## V3C2Si in P63/mmc, lattice parameters set to Ti3C2Si values
DFT (PBEsol) results
phonon contribution to the basal-plane electrical resistivity at 300 K: 42.97 micro-ohm cm
phonon contribution to the c-axis resistivity at 300 K: 120.0 micro-ohm cm
electron-phonon interaction constant lambda: 0.909
electron mean free path λ (300 K): 1.772 nm

## KCaCoH6 in F-43m
LAK results
atomic volume: 11 A^3/atom

## InGa2Al3Sb6 in P3m1, at 4 GPa
HSE06 hybrid DFT results
computed bandgap energy: 1.0 eV

## reidite (zirconium silicate), (001) in-plane biaxial strain of +2.4%
HSE06 hybrid DFT results
ε_⊥ (normal to the (001) plane): -2.118 %

## Pd3Cu in P4/mmm
HISS results
atomic volume: 14 A^3/atom

## nickel dioxide (NiO2) in P63mc, (0001) in-plane biaxial strain of +0.75%
HSE06+D3 results
remark: doubtful: two programs disagree under rVV10
c-axis length: 9.082 angstrom

## CaAcGaO4 in I4mm
r2SCAN+D3(BJ) results
atomic volume: 13 A^3/atom

## TaAl in P-6m2
DFT-LDA results
remark: without LO-TO splitting
highest optical phonon frequency at Γ: 338 1/cm

## Pd4PtAg4 in I4/mmm, +2% uniaxial strain along [001], other dimensions held
PET-OMat-S (machine-learned potential) results
energy relative to the unstrained structure: 3.261 meV per atom
uniaxial stress (+ tensile, − compressive): 3.151 GPa

## Y2O2BrI in P4mm, shear strain of +2.25% between the [110] and [001] directions
rVV10 results
computed bandgap energy: 3.3 eV

## KInCl3 in R3, (0001) in-plane biaxial strain of +1%
r2SCAN meta-GGA results
remark: without LO-TO splitting
highest optical phonon frequency at Γ: 259 1/cm

## LiCuP2 in C2/m, on the lattice of LiAuP2
HSE06 hybrid DFT results
mean nearest-neighbour distance: 2.355 angstrom
mean Cu-site bond distance (CN = 2): 2.288 angstrom

## InGaSTe in P-3m1, (0001) in-plane biaxial strain of -1.5%
r2SCAN+D3(BJ) results
remark: doubtful: differences from other cells or methods may come from unequal k-meshes, smearings or other settings; without LO-TO splitting
highest optical phonon frequency at Γ: 290 1/cm

## SrAgZn2Ga in Imm2
SOGGA11 results
electronic density of states near the Fermi level (within about 0.2 eV): 0.510 states/eV per atom

## SrB2SiO6 in R-3
optB86b-vdW results
atomic volume: 10 A^3/atom

## Y2RhGa3 in Cm
DFT-LDA results
remark: doubtful: it includes the strain energy of another functional's geometry
formation energy from the elements: -0.8 eV atom⁻¹

## tetragonal YC2 in I4/mmm, -2% biaxial strain in the (001) plane
PET-OMat-S (machine-learned potential) results
remark: without LO-TO splitting
highest optical phonon frequency at Γ: 1633 1/cm

## VRuCo2 in P4/mmm
DFT (PBEsol) results
electronic density of states near the Fermi level (within about 0.2 eV): 0.994 states/eV per atom
average Fermi velocity: 3.265 10⁵ m/s
Hill-averaged shear modulus G_H: 152.9 GPa
Hill-averaged Young's modulus: 389.3 GPa
single-crystal elastic constant C11: 404.2 GPa
single-crystal elastic constant C12: 242.7 GPa

## CoNiCd2 in P4/mmm
HSE06 hybrid DFT results
lowest ω_opt(Γ) (< 0 if imaginary): 75.60 1/cm

## Al5NP4 in Imm2
r2SCAN+rVV10 results
electron band mass: 0.42 m_e

## AcScTeO6 in P312
r2SCAN meta-GGA results
electron band mass: 0.54 m_e

## antiperovskite Cr3PtN
PBEsol+DMFT results
remark: not the ground state
max. long-lived d moment (PM state): 0.914 Bohr magnetons
largest unscreened (instantaneous) d-shell local moment: 2.245 Bohr magnetons
QP mass enhancement: 1.953

## PbPtO4 in Cmmm
mBEEF results
electronic density of states near the Fermi level (within about 0.2 eV): 0.165 states/eV per atom

## Cd2HgZnS4 in Amm2
Stillinger-Weber (force field) results
atomic volume: 24 A^3/atom

## VPd3Se4 in P-43m, on the lattice of VNi3Se4
PET-OMat-S (machine-learned potential) results
lowest ω_opt(Γ) (< 0 if imaginary): 10.42 1/cm

## silver indium sulfide (AgInS2) in R-3m
vdW-DF2 results
remark: doubtful: the gap is so narrow that the bands may be crossed or inverted
computed E_g^dir: 0.176 eV
observed: AgInS2 (chalcopyrite, I-42d): band gap = 1.9 eV

## Be3ZnS3Se in P3m1
DFT (PBEsol) results
atomic volume: 16 A^3/atom

## K3Mg2F7 in I4/mmm
r2SCAN meta-GGA results
electron band mass: 0.61 m_e

## CsIn2NbTe4 in I-42m
r2SCAN meta-GGA results
mass density: 5.047 g/cm³
mean nearest-neighbour distance: 2.953 angstrom
length of lattice vector a: 8.296 angstrom
c-axis length: 9.234 angstrom
average distance from In to its 4 nearest neighbors: 3.319 angstrom

## MoPt4 in I4/m, (001) in-plane biaxial strain of +0.5%
MEAM (force field) results
lowest ω_opt(Γ) (< 0 if imaginary): 104.1 1/cm

## tin diselenide (SnSe2) in R-3m
rVV10 results
mass density: 5.554 g/cm³
mean nearest-neighbour distance: 2.780 angstrom
length of lattice vector a: 3.925 angstrom
c-axis length: 18.60 angstrom
mean Sn-site bond distance (CN = 6): 2.780 angstrom
observed: SnSe2 (trigonal, P-3m1): density = 6.01 g/cm³

## VAl in R-3m
PET-MAD-S 1.6 (machine-learned potential) results
structural energy difference relative to the Cmmm form: 145.7 meV per atom